Q: What does PET-MAD-S 1.6 (machine-learned potential) give for Ba₄SbP (Cmcm) (remark: doubtful: the cell and its end members may not have kept one structure)?
A: The Ba₂Sb–Ba₂P mixing energy (I4/mmm endmembers as reference) is 27.16 meV per atom.